- an extra C atom in amorphous W4N, in one cell, at the most stable site, with nearby atoms W 2.09, W 2.17, W 2.18, W 2.28, W 2.33, W 2.37, W 2.43 Å away: DFT (r2SCAN) (remark: a learned potential made the glass) ν$_{min}$ of the three C modes (host fixed) 402 cm-1, second-highest of the three vibrational frequencies of C in the frozen host 569 cm-1, carbon vibrational wavenumber in the fixed host (highest of three modes) 661 cm-1
- AlFI2 adsorbed on Al-terminated Ni2Al3(10-11): detailed balance with unit sticking on optB88-vdW//rev-vdW-DF2 (remark: the same calculation in rev-vdW-DF2 missed its lab check on binding energies) log10 of the desorption rate constant in s⁻¹ at 200 °C -12.6, log10 of the desorption rate constant in s⁻¹ at 300 °C -7.5, log10 of the desorption rate constant in s⁻¹ at 400 °C -3.9
- polar orthorhombic (Pca21) HfO$_{2}$ with Al on 6.25% of the cation sites and Nb on 6.25% of the cation sites, (001) epitaxial film, biaxial strain of 0%, alloy modelled by one Hf$_{28}$Al$_{2}$Nb$_{2}$O$_{64}$ SQS, spatially uniform switching by oxygen transit through the metal planes, via Pbcm: DFT (r2SCAN) (remark: the same calculation in r2SCAN+rVV10 missed its lab check; real films switch at far lower fields) homogeneous-switching coercive field from the path's steepest slope, forward 17.7 MV/cm, backward-switching intrinsic E$_{c}$, from the steepest gradient of the energy–polarization path 18.6 MV/cm
- reaction Si2H6* → 2 SiH3* on Rh(111) precovered with 2.5 Me-amd per nm², 1.57 nm² cell, Me-amd: N,N'-dimethylacetamidinate: r²SCAN+rVV10//rev-vdW-DF2 (remark: the same calculation in rev-vdW-DF2 missed its lab check on clean surfaces' barriers; it may split as it lands; the path may rise further; only an estimate, as no saddle converged; the slab's lower magnetic state isn't used; further bonds break past the saddle) activation barrier relative to the adsorbed reactant 0.01 eV
- Si$_{3}$Ge (P-4m2) with a substitutional O concentration of 7.5×10²⁰/cm³ (2.08% of Si lattice sites), ordered alloy host, neutral periodic dopants, site surrounded by 2 Si and 2 Ge, undoped r2SCAN lattice kept, Wyckoff site symmetry mm2, no SOC: LAK on r²SCAN geometries (remark: not checked against measurements; the conduction band edge is ill-defined) energy of the lowest split conduction-band-edge level in the doped crystal relative to the undoped edge -0.257 eV, CB-edge spectral weight in the lowest split level 25 %, E(2nd-lowest split CBM level, doped) − E$_{CBM}$(undoped) 0.270 eV, spectral weight carried by the second-lowest level arising from the conduction-band-edge splitting 61 %
- β-trisilicon tetranitride in No. 176, P substitutional on N, N site (Wyckoff 6h), charge state -2, off-centre P, phonon scattering by free carriers excluded, averaged over directions: PBEsol (partly with r²SCAN force constants) + T-matrix and Boltzmann transport (remark: the same calculation in r2SCAN missed its lab check on dopants that give free carriers; the defect's scattering is probably a little low; this method makes the pure crystal's conductivity far too high; a defect's relative effect may be much too large) number density of defects degrading the 300 K lattice thermal conductivity by 10% 4.1e+18 cm^-3, number density of defects degrading the 300 K lattice thermal conductivity by 50% 5.8e+19 cm^-3
- (101) surface of α-cristobalite SiO$_{2}$ bearing 2.4 trimethylsiloxy and 2.4 OH groups per square nanometer, C atom (in a molecule with no bond to the surface; bonded to 2 H, O and C; one of 4 alike) of intact adsorbed Si(OEt)4, at a coverage of 0.61/nm²: r²SCAN on r²SCAN+rVV10 geometries (remark: one of several forms of this termination) net Bader charge of the carbon atom in the ground state 0.45 e, final-state Bader charge of C, including the core-hole charge -0.56 e, Bader electron gain ΔN of the adsorbate in response to core ionization (overestimates the transferred charge) 0.06, spread of the C 1s initial-state shifts across like atoms (highest minus lowest) 0.14 eV
- amorphous In-Zn-O with In:Zn = 1:1, O atom (bonded to 2 In and 2 Zn; 3.54 Å from the defect) at an O vacancy (charge 0; the missing O was bonded to 1 In and 2 Zn; nearest metals Zn at 1.4 Å, Zn at 1.7 Å, In at 1.9 Å, Zn at 3.4 Å and Zn at 3.5 Å): DFT (r2SCAN) (remark: such values missed their lab check; a learned potential made the glass) nuclear quadrupole coupling constant C_Q of ¹⁷O 2.65 MHz, electric-field-gradient (EFG) asymmetry η 0.89